DFT results

Ga2Al-coordinated Se replacing an N dangling-bond atom near the Si3N4/Al0.25Ga0.75N interface on the polar faces of Al0.25Ga0.75N, 1.1 Å into the Al0.25Ga0.75N from interface 2, the N face, (000-1), of Al0.25Ga0.75N against Si3N4 | HISS (remark: one site in one model; includes a wider rearrangement of the stack; not checked against measurements) | passivation reaction energy (negative if exothermic) exchanging atoms with trigonal Se and N2 molecules (Fermi level at mid-gap of Al0.25Ga0.75N) -3.12 eV
N dangling bond (backed by two Ga and one Al) with Se in place of the N near the interface of Al2O3 on Al0.25Ga0.75N(0001), 1.3 Å into the Al0.25Ga0.75N from interface 2, the N face, (000-1), of Al0.25Ga0.75N against Al2O3 | hybrid DFT (HSE06) (remark: one site in one model; not checked against measurements) | passivation reaction energy (negative if exothermic) exchanging atoms with trigonal Se and N2 molecules (Fermi level at mid-gap of Al0.25Ga0.75N) -0.83 eV